Calculated properties

WCo7 in No. 225 by r2SCAN => plasma frequency ωp 4.20 eV, √⟨v_F²⟩ 2.84 ×10⁵ m/s, resistivity–mean free path product (ρλ) 9.44 ×10⁻¹⁶ Ω m², degree of transport spin polarisation -37 %
LaIr2Al5 in No. 71 by r2SCAN => average net Bader charge per La atom 1.56 e, average net Bader charge per Ir atom -4.59 e, average net Bader charge per Al atom 1.52 e